Task: estimate the DFT-HSE06 result for ZrGeTeSe₃ in No. 36.
Answer: calculated energy band gap of an isolated layer 1.47 eV

Q: What does r2SCAN+rVV10 give for C9H6CoN8O2 in C2?
A: The calculated energy band gap of an isolated layer is 1.56 eV.

Q: What does DFT-HSE06 give for BaCaBiI in R-3m?
A: The calculated energy band gap of an isolated layer is 2.36 eV.

Q: What does DFT-HSE06 give for TaNaOCl₄ in No. 5?
A: The calculated energy band gap of an isolated layer is 4.19 eV.

Q: What does DFT-HSE06 give for C₂₆H₂₂Ag₂F₁₄O₄S₂ in No. 2?
A: The calculated energy band gap of an isolated layer is 4.30 eV.

Task: estimate the DFT-HSE06 result for Be4(P2S6)3 in C2/m.
Answer: calculated energy band gap of an isolated layer 2.82 eV

Task: estimate the DFT-HSE06 result for C₁₇H₁₃CuN₃O₆ in No. 5.
Answer: calculated energy band gap of an isolated layer 3.28 eV

Q: What does DFT-HSE06 give for PbO (lead(II) oxide) in No. 186?
A: The calculated energy band gap of an isolated layer is 3.34 eV.

Q: What does DFT-HSE06 give for C₆H₄CuN₆O₄ in No. 12?
A: The calculated energy band gap of an isolated layer is 3.47 eV.

Task: estimate the DFT-HSE06 result for CaB2N2H10 in C2.
Answer: calculated energy band gap of an isolated layer 5.28 eV

Task: estimate the DFT-HSE06 result for MoZnTeO₆ in No. 18.
Answer: calculated energy band gap of an isolated layer 4.25 eV

Q: What does DFT-HSE06 give for BiCO₃ in No. 166?
A: The calculated energy band gap of an isolated layer is 3.34 eV.

Q: What does r2SCAN+rVV10 give for BiNi2Se2 in P63/mmc?
A: The calculated energy band gap of an isolated layer is 0.00 eV.

Task: estimate the DFT-HSE06 result for Ga2(SO4)(TeO3)(OH)2 in P21/m.
Answer: calculated energy band gap of an isolated layer 4.61 eV

Q: What does r2SCAN+rVV10 give for Na2IrH7 in C2/c?
A: The calculated energy band gap of an isolated layer is 5.13 eV and the calculated monolayer bandgap with SOC is 4.95 eV.

Q: What does r2SCAN+rVV10 give for Bi₂Se₃ (bismuth(III) selenide) in No. 164?
A: The calculated energy band gap of an isolated layer is 1.21 eV, the calculated smallest direct gap of the isolated layer is 1.56 eV and the calculated monolayer bandgap with SOC is 0.60 eV.